Within PBEsol, a neutral Zn$_\text{Sn}$ center in tetragonal SnGa$_{2}$ZnN$_{4}$ (I$\bar{4}$) (40-atom cell) (remark: doubtful: the moment doesn't fit the electron count, so bands are partly filled on this k-mesh) is found to have a total spin moment m$_{s}$ of the cell of 0.981 μB and a highest spin moment of any atom of 0.108 μB. A N$_\text{C}$ center in rhombohedral RhTi$_{2}$C (R$\bar{3}$m) (1 in 7) was studied in PBEsol, where its substitution energy E$_{sub}$ equals -2.23 eV. Within v2-sregTM, a free-standing 2D crystal of trigonal Pd$_{2}$FeO$_{6}$ (P$\bar{3}$1m) (1 layer) is found to have a magnetic moment of 0.22 μ_B/atom. The (100) face of tetragonal TlHF$_{2}$ (I4/mcm) (5.9 Å film) was studied in HSE06, where its calculated bandgap energy equals 5.00 eV. hexagonal Ga$_{2}$Au$_{2}$HfBa (P$\bar{6}$m2) was studied in PBEsol, where its bulk modulus B equals 82 GPa. Within PBEsol+D3(BJ), the (010) face of monoclinic ordered In$_{0.25}$Al$_{0.75}$P$_{0.75}$As$_{0.25}$ (Cm) (9.9 Å film) (remark: doubtful: it includes the strain energy of another functional's geometry) is found to have an E$_{surf}$ of 1.12 J m-2. Within HSE06, orthorhombic Al$_{3}$Mn (Fmmm) (remark: doubtful) is found to have a Hill shear modulus of 53.80 GPa, a Young's modulus (Voigt–Reuss–Hill average) of 129.9 GPa, an isotropic Poisson ratio (VRH) of 0.207, a longitudinal sound velocity v$_{l}$ (polycrystalline) of 6.394 km/s, a shear sound speed (polycrystalline) of 3.887 km/s and an elastic Debye temperature θ$_{D}$ of 509.1 K. Within r2SCAN+SOC, tetragonal ZrSc$_{2}$YSb$_{2}$ (I4mm) is found to have an average DOS within approximately ±0.4 eV of the Fermi level of 0.938 states/eV per atom. PtSiS (Pca21) was studied in WC, where its conduction-band effective mass equals 0.28 m_0. Within HSE06, a neutral V$_\text{P}$ center (site 2 of 8) in trigonal ordered Ga$_{0.125}$Al$_{0.875}$P (P3m1) (48-atom cell, from the pure elements) (remark: doubtful: it includes the strain energy of another functional's geometry) is found to have a defect formation enthalpy ΔH$_{f}$ of 4.64 eV. Within r2SCAN+D3(BJ), Al3InGa6P10 (P1) (remark: doubtful) is found to have a conduction-band effective mass of 0.38 m_0. Hg substituting for Mg in MgLa2Cu4Si3 (P-4m2) (1 in 4) was studied in r²SCAN, where its substitution energy E$_{sub}$ equals 0.27 eV. Within WC, a neutral N$_\text{i}$ center in tetragonal In$_{4}$CuPd (I422) (24-atom cell, from the pure elements) (remark: doubtful: it includes the strain energy of another functional's geometry) is found to have a defect formation enthalpy ΔH$_{f}$ of 0.84 eV. Within PET-OMat-S (machine-learned potential), a W$_\text{Zr}$ center in tetragonal PdIr$_{2}$Zr (P4/mmm) (1 in 8) is found to have a substitution energy E$_{sub}$ of 1.98 eV. Within rSCAN, orthorhombic Au$_{3}$Ba$_{6}$As$_{2}$P (Immm) (remark: doubtful: it includes the strain energy of another functional's geometry) is found to have a heat of formation of -1.09 eV atom⁻¹. The (10$\bar{1}$0) face of rhombohedral AlCu$_{2}$Ba (R$\bar{3}$m) (6.2 Å film) was studied in PBEsol, where its mean nearest-neighbour distance equals 2.584 Å, its slab thickness d between the centres of the outermost atoms equals 4.766 Å and its minimum nearest-neighbour distance equals 2.339 Å. triclinic Ge$_{3}$STe$_{2}$ (P1) was studied in Hartree-Fock, where its calculated widest gap in the density of states around E$_{F}$ equals 4.918 eV and its calculated E$_{LUMO}$ − E$_{HOMO}$ equals 4.918 eV. Within LDA, the (10$\bar{1}$0) face of trigonal Fe$_{3}$La$_{2}$ (P$\bar{3}$m1) (10.5 Å film) is found to have a magnetic moment of 0.72 μ_B/atom. tetragonal IrY$_{2}$Si$_{2}$ (P4/mbm) was studied in r2SCAN+SOC, where its average DOS within approximately ±0.2 eV of the Fermi level equals 0.477 states/eV per atom. Within r²SCAN, the (001) face of orthorhombic silver(I) sulfide (P2$_{1}$2$_{1}$2$_{1}$) (10.6 Å film) is found to have a mean nearest-neighbour distance of 2.512 Å, a slab thickness d between the centres of the outermost atoms of 10.61 Å and a minimum nearest-neighbour distance of 2.339 Å. A neutral V$_\text{Pt}$ center (site 1 of 7) in monoclinic Al$_{5}$Pt$_{11}$ (P2/m) (32-atom cell) was studied in r2SCAN+SOC, where its average DOS within approximately ±0.4 eV of the Fermi level equals 0.339 states/eV per atom. The (100) face of tetragonal Zn$_{3}$Pt (I4/mmm) (9.5 Å film) was studied in AM05, where its work function Φ equals 3.71 eV. spinel cadmium indium oxide (Fd$\bar{3}$m) was studied in DD-RSH-CAM, where its calculated widest gap in the density of states around E$_{F}$ equals 3.637 eV and its calculated E$_{LUMO}$ − E$_{HOMO}$ equals 3.637 eV. Within LDA+U, a Mo$_\text{Ga}$ center in delafossite copper(I) gallium oxide (14.3% Mo) is found to have a total spin moment m$_{s}$ of the cell of 2.989 μB and a highest spin moment of any atom of 2.237 μB. Within N12, the (10$\bar{1}$0) face of hexagonal TiPo (P6$_{3}$/mmc) (9.7 Å film) is found to have an average DOS within approximately ±0.2 eV of the Fermi level of 1.248 states/eV per atom. tetragonal NiBa$_{2}$O$_{4}$ (I4/mmm) was studied in HSE06, where its average DOS within approximately ±0.4 eV of the Fermi level equals 0.390 states/eV per atom. Pd4Au3Sn2 (C2/m) was studied in optPBE-vdW, where its average DOS within approximately ±0.2 eV of the Fermi level equals 0.322 states/eV per atom. Within optPBE-vdW, the (100) face of orthorhombic VTi$_{2}$WO$_{8}$ (Cmmm) (9.8 Å film) (remark: not the ground state) is found to have a work function Φ of 5.16 eV. Within SevenNet-0 (machine-learned potential), monoclinic NiFe$_{2}$Pt$_{2}$Si$_{2}$ (Cm) is found to have an average volume per atom of 12.8 Å³ per atom. Within LDA, the (010) face of monoclinic GaSc$_{5}$N$_{6}$ (C2/m) (9.4 Å film) is found to have a CBM depth below vacuum of 3.07 eV. Within N12-SX, the (100) face of tetragonal AgK$_{4}$Cl$_{5}$ (I4) (4.8 Å film) is found to have a CBM depth below vacuum of 1.62 eV. A sheet of ReSeTe (P-1) (1 layer) was studied in HSE06+D3, where its CBM depth below vacuum equals 3.63 eV.